HISS predicts that an interstitial O2 molecule in amorphous In-Ga-Zn oxide (In:Ga:Zn = 2:1:1) (at a site beside a void where it rests at charge 0 as a triplet O2 molecule, with O bonded to In at 2.43 Å, and O bonded to no metal) (remark: a learned potential made the glass; not checked against measurements, and a related check on crystals missed; one site in one model) has a charge-state transition level (2-/0) under the CBM of 0.97 eV, a charge-state transition level (-/0) under the CBM of 1.34 eV and a charge-state transition level (2-/-) under the CBM of 0.60 eV.
RPBE//rev-vdW-DF2 predicts that the elementary step SiCl3CH3* → SiCl2CH3* + Cl* on the Si-terminated (011) surface of PtSi (axes b < a < c) (remark: not checked against measurements) has a reaction energy E_rxn, non-interacting separate adsorbates of -1.22 eV.